Cu, (0001) slab, roughly 13 Å in thickness, outermost Cu sites occupied by Pd by DFT-PBE -> DOS near E$_F$ (about ±0.2 eV) 0.415 states/eV per atom
Ta$_2$PdS$_6$ (space group C2/m, #12), free-standing 2D crystal, 1 ML by DFT-PBE (remark: doubtful: the k-mesh, or the interpolation on it, may be too coarse) -> DOS near E$_F$ (about ±0.2 eV) 0.151 states/eV per atom
TiVSi$_4$ (010) surface (space group Amm2, #38), thickness t = 5.2 Å by DFT-PBEsol -> DOS near E$_F$ (about ±0.2 eV) 0.739 states/eV per atom
PtNiGe$_2$, (010) slab, around 11 Å in thickness, indices relative to the ordered structure's axes by r2SCAN+SOC -> DOS near E$_F$ (about ±0.2 eV) 0.356 states/eV per atom
SiC (10-10) surface (space group P6$_3$/mmc, #194), thickness t = 7.4 Å by DFT-PBE -> DOS near E$_F$ (about ±0.2 eV) 0.430 states/eV per atom
ZrTa3C4 (space group P21/m), (010) surface, 6.4 Å film by DFT-PBE -> DOS near E$_F$ (about ±0.2 eV) 0.456 states/eV per atom
orthorhombic OsB$_2$ (100) surface (space group Pmmn, #59), thickness t = 4.3 Å by DFT-PBEsol -> DOS near E$_F$ (about ±0.2 eV) 0.357 states/eV per atom
HfNi$_3$ (0001) surface (space group P6$_3$/mmc, #194), thickness t = 6.4 Å by DFT-r2SCAN (remark: doubtful) -> DOS near E$_F$ (about ±0.2 eV) 0.787 states/eV per atom
RuCoSi$_2$ (001) surface (space group P2$_1$, #4), thickness t = 9.1 Å by DFT-PBEsol -> DOS near E$_F$ (about ±0.2 eV) 0.475 states/eV per atom
B2 ScAg (110) surface (space group Pm-3m, #221), thickness t = 7.3 Å by r2SCAN+rVV10 -> DOS near E$_F$ (about ±0.2 eV) 1.088 states/eV per atom
TiTaGe2Si2 (space group C2), (100) surface, 4.3 Å film by DFT-PBEsol -> DOS near E$_F$ (about ±0.2 eV) 0.492 states/eV per atom
BaSb$_2$ (space group C2/m, #12) by DFT-PBEsol -> DOS near E$_F$ (about ±0.2 eV) 0.272 states/eV per atom, average v$_F$ 5.345 10⁵ m/s
CaMg (space group Cmmm, #65) by DFT-PBE -> DOS near E$_F$ (about ±0.2 eV) 0.749 states/eV per atom
Ru by DFT-PBE -> DOS near E$_F$ (about ±0.2 eV) 0.841 states/eV per atom, average v$_F$ 6.303 10⁵ m/s
L10 CuNi (110) surface, thickness t = 15.7 Å by DFT-r2SCAN (remark: doubtful) -> DOS near E$_F$ (about ±0.2 eV) 1.128 states/eV per atom
CoAg (space group P-6m2), (11-20) surface, 5.4 Å film by RPBE -> DOS near E$_F$ (about ±0.2 eV) 1.219 states/eV per atom, spin polarisation near the Fermi level -74.18 %, maximum spin magnetic moment on a single atom 1.883 Bohr magnetons
NiCu$_3$ (11-20) surface (space group R-3m, #166), thickness t = 7.4 Å by DFT-PBE -> DOS near E$_F$ (about ±0.2 eV) 0.653 states/eV per atom
Cu$_2$Al$_3$ (0001) surface (space group P-3m1, #164), thickness t = 15.0 Å by DFT-PBEsol (remark: doubtful) -> DOS near E$_F$ (about ±0.2 eV) 0.306 states/eV per atom
Hf, (10-10) slab, ~11 Å thick by r2SCAN+rVV10 -> DOS near E$_F$ (about ±0.2 eV) 1.290 states/eV per atom
ordered Sn$_{0.5}$Ge$_{0.5}$ (100) surface (space group Fmmm, #69), thickness t = 5.5 Å by r2SCAN+SOC (remark: doubtful) -> DOS near E$_F$ (about ±0.2 eV) 0.429 states/eV per atom
InBAs2 (space group R3m) by DFT (LDA) -> DOS near E$_F$ (about ±0.2 eV) 0.105 states/eV per atom
NiCuAl (space group P3m1) by DFT-PBE -> DOS near E$_F$ (about ±0.2 eV) 0.551 states/eV per atom, average v$_F$ 4.799 10⁵ m/s, G$_H$ 51.87 GPa, aggregate Young's modulus Y (VRH) 137.7 GPa, c$_{11}$ 203.1 GPa, c$_{12}$ 95.57 GPa
ordered Si$_{0.75}$Ge$_{0.25}$ (010) surface (space group Cc, #9), 13.5-Å-thick slab passivated with hydrogen by DFT-PBE (remark: doubtful) -> DOS near E$_F$ (about ±0.2 eV) 0.033 states/eV per atom
Mo, (111) slab, roughly 10 Å in thickness, outermost Mo sites occupied by Ag by DFT-r2SCAN -> DOS near E$_F$ (about ±0.2 eV) 0.798 states/eV per atom